Calculated properties

Calculations on wolframite-type ScTaO$_{4}$ in P2/c (+0.75% (010) biaxial strain) with GGA-PBEsol (remark: without LO-TO splitting) yield a highest zone-center phonon frequency of 809 cm-1.